Calculated properties

[transition-state theory on optB88-vdW//r2SCAN+rVV10] amorphous Al2O3 with 7.2 OH per nm², reaction [C2H5O]* + Mo(cht)(CO)3 → [C2H5O]Mo(cht)(CO)2* + CO (Mo(cht)(CO)3 = tricarbonyl(cycloheptatriene)molybdenum) at a full inhibitor layer of ethanol (bound by EtOH + OH* → C2H5O* + H2O; 5.4 per nm²), less one molecule per cell,, 1.11 nm² cell, gas at 10 Pa (remark: not checked against measurements; a spectator ligand has slipped on or left its metal; from a constrained structure, not a true saddle; one patch of a glass that a learned potential made; the slab has a lower form; with estimated vibrations): log10 of the net rate per site in s⁻¹ at 150 °C, ignoring competing reactions = -6.0, log10 of the net rate per site in s⁻¹ at 250 °C, ignoring competing reactions = -5.3, log10 of the net rate per site in s⁻¹ at 350 °C, ignoring competing reactions = -4.8
[harmonic transition-state theory on optB88-vdW//rev-vdW-DF2] reaction MoO2(acac)2* + H* → MoO2(acac)* + Hacac* on Mo(110) precovered with 9.1 H per nm², 1.75 nm² cell, Hacac: acetylacetone (enol), acac: acetylacetonate (remark: the same calculation in rev-vdW-DF2 missed its lab check on clean surfaces' barriers; the barrier may be too high, as the path starts above the reactants' lowest state; the barrier may be too low, as DFT didn't follow the whole path; a lower path may have been missed; DFT didn't follow the whole path; may be too fast, as any rise to the separated fragments isn't counted): common logarithm of the rate constant of the forward reaction in s⁻¹ per site, at 200 °C and unit coverages = -11.9, common logarithm of the rate constant of the forward reaction in s⁻¹ per site, at 300 °C and unit coverages = -7.7, common logarithm of the rate constant of the forward reaction in s⁻¹ per site, at 400 °C and unit coverages = -4.7
[transition-state theory on rev-vdW-DF2//r2SCAN+rVV10] methylated amorphous SiO2 with 2.8 Si-CH3/nm² and 1.4 OH/nm² (model of SiOCH), benzotriazole adsorbed, at a gas pressure of 10 Pa, in a 1.45 nm² simulation cell (remark: not checked against measurements; one patch of a glass that a learned potential made; the slab may have a lower form): log10 of the equilibrium site occupancy (fraction of sites) by the intact molecule at 250 °C, neglecting reactions = -5.6
[harmonic transition-state theory on RPBE//rev-vdW-DF2] fragmentation of adsorbed CH2CHCH into C2H2 and CH2 adspecies on Si-terminated NiSi2(111): log10 k_f(200 °C) in s⁻¹ = -8.7, log10 k_f(300 °C) in s⁻¹ = -4.9, log10 k_f(400 °C) in s⁻¹ = -2.2, base-10 logarithm of the per-site reverse rate constant in s⁻¹ at 300 °C and unit coverages = 5.3
[HSE06 on r2SCAN+rVV10 geometries] vacuum-separated Hf0.5Zr0.5O2 (010) slab containing 7 cation planes and constructed from the non-centrosymmetric orthorhombic structure (space group Pca2_1), [001] polar axis, Hf and Zr on alternating atomic planes, pristine surfaces (remark: this method missed its lab check; the k-mesh can miss a band edge): E_vac − E_VBM(bulk) on the side with the higher vacuum level = 8.53 eV, bulk-referenced IP of the surface with the lower vacuum energy = 8.46 eV
[PW6B95-D3(BJ)//ωB97X-D3(BJ) (ωB97X-V for some structures)] gas-phase reaction MoOF4 + SiH(NH2)3 → MoH(OSi(NH2)3)F4, second reactant: a molecular model of a hydride on nitride; surface modeled: silicon nitride (remark: not checked against measurements; the new group bends back onto the metal, which a surface may not allow): H(products) − H(reactants) at 298 K = -44.0 kJ/mol
[RPBE//PBE0-D3(BJ)] gas-phase reaction Al(CH3CH(CH2)CH3)2Br → AlH(CH3CH(CH2)CH3)Br + CH3C(CH2)CH3 (remark: the same calculation in ωB97M-V missed its lab check): 298 K enthalpy of reaction = 71.5 kJ/mol
[r2SCAN+rVV10] P42/nmc-phase HfO2 whose cation sites are 3.12% Mg and whose O sites are 1.56% vacant, the vacancies compensating the dopant, epitaxially strained to the (111) plane of the polar phase at +3% biaxial strain, in its own lowest-energy orientation, single Hf31MgO63 SQS (remark: the tetragonal cell is distorted, and is tetragonal only on average): effective coordination of Mg atoms = 4.9, average length of bonds to Mg = 2.078 Å, effective coordination of Hf atoms = 6.3, average length of bonds to Hf = 2.121 Å, effective coordination of O atoms = 3.2, average length of bonds to O = 2.122 Å